Cr2GaN [R3m] by GGA-PBEsol → transverse speed of sound in a polycrystal 3.299 km/s, elastic Debye temperature 498.8 K
La2Pd6Zn [P-3m1], (10-10)-oriented surface, d_slab = 9.9 Å by HSE (remark: doubtful: it includes the strain energy of another functional's geometry) → surface energy 1.3 J/m2
HfGeO4 [I41/a], Ir substituting for Hf, 1 in 10 by GGA-PBEsol → net spin moment of the cell 1 μB, largest spin moment on one atom 0.513 μB
RhPt2Zn3 [P4/mmm], (110)-oriented surface, d_slab = 10.7 Å by BEEF-vdW → work function 5.1 eV
AlB2P3 [Pmm2], neutral V_B (site 3 of 3), 48-atom simulation cell, with respect to the elemental phases by PET-OMAD-S (machine-learned potential) → defect formation energy 2.1 eV
La2BiFeO6 [R3], neutral Bi_La (site 2 of 2), supercell of 30 atoms by r²SCAN → net spin moment of the cell 15 μB, largest spin moment on one atom 4.071 μB
AgInBi [Immm], (100)-oriented surface, d_slab = 8.3 Å by HSE03 (remark: doubtful) → density of states within about 0.2 eV of the Fermi level 0.375 states/eV per atom
Mg2Cd3STe4 [Imm2] by PBEsol+D3(BJ) (remark: doubtful: it includes the strain energy of another functional's geometry) → energy of formation -0.5 eV/atom
Sr2Ti3O8 [C2/m], Sc_Ti (site 2 of 2), site fraction 1/6 by r²SCAN-L (remark: doubtful: it includes the strain energy of another functional's geometry) → substitution energy 1.6 eV
BiIn3S6 [P21/m], (010)-oriented surface, d_slab = 7.7 Å by PET-OMat-S+D3(BJ) (machine-learned potential) → surface energy 0.6 J/m2
YNb2B6 [P6/mmm], (10-10) surface, 18.8 Å film by HISS → work function 5.3 eV
CaZnGe [P-6m2], (11-20)-oriented surface, d_slab = 8.4 Å by GGA-PBEsol → density of states within about 0.2 eV of the Fermi level 0.217 states/eV per atom
InAl2BP4 [Pm], neutral V_P (site 4 of 4), 32-atom simulation cell, with respect to the elemental phases by r²SCAN → defect formation energy 2.0 eV
Y2AlCo3 [R-3m] by GGA-PBEsol → energy of formation -0.3 eV/atom
Hf2ZrTiO8 [Imm2] by GGA-PBEsol → volume 12 Å³/atom
Rb2LiCrBr6 [P-3m1], (10-10)-oriented surface, d_slab = 18.9 Å by GGA-PBEsol → theoretical band gap 1.5 eV